Calculations on Hf4InC2Se (P-6m2) with PET-OMAD-S (machine-learned potential) yield a second-order elastic constant C44 of 96.07 GPa, a Poisson's ratio (Hill) of 0.225, a speed of sound (longitudinal, polycrystalline) of 4.750 km s⁻¹, a v_t (polycrystal) of 2.831 km s⁻¹ and a Debye temperature from elastic constants of 367.5 K.
Calculations on Ba2HfO4 (I4/mmm) with DFT-r2SCAN yield a frequency of the lowest Γ-point optical mode (negative values denote imaginary frequencies) of 86.25 1/cm.